AlNbO4 (P2/c) | PW91 | effective mass of electrons: 1.39 m_e
matlockite-type SrFCl | optB88-vdW | effective mass of electrons: 0.39 m_e
BaGe6N8 (Imm2) | r2SCAN (remark: doubtful) | effective mass of electrons: 0.77 m_e
Cd3S2Se (P31m) | r2SCAN | effective mass of electrons: 0.14 m_e
YInO3 (yttrium indium oxide) (R32) | r2SCAN+D3(BJ) | effective mass of electrons: 0.35 m_e
Al2YSc2N5 (R-3m) | PBEsol | effective mass of electrons: 0.29 m_e
ordered W0.5Mo0.5S2 (P-6m2), +2.4% biaxial strain in the (0001) plane, other dimensions held | r2SCAN | effective mass of electrons: 0.62 m_e
Sc3BiSe3Te3, atomically thin sheet | rSCAN | effective mass of electrons: 0.87 m_e
SnCSi2O8 (C2), -2.25% biaxial strain in the (001) plane | PBE | effective mass of electrons: 0.66 m_e
Ti2SnSrO6 (P4/mmm), at 4 GPa | PBEsol (remark: doubtful) | effective mass of electrons: 0.59 m_e
rutile hafnia (P42/mnm), +3% uniaxial strain along [110], other dimensions held | PBEsol | effective mass of electrons: 0.72 m_e
ordered AlAs0.875Sb0.125 (Pm), +2.4% uniaxial strain along [010] | LDA | effective mass of electrons: 0.15 m_e